[r2SCAN meta-GGA] Ta at the Σ7 (21-30)[0001] STGB in hcp Ru, solute in place of Ru, solute density per area 1.64 nm⁻²: min. Ta-Ru interatomic distance, d_min = 2.68 Å, Ta solute Bader net charge = 1.40 e, increase in normal expansion over the pure, solute-free grain boundary = 0.03 Å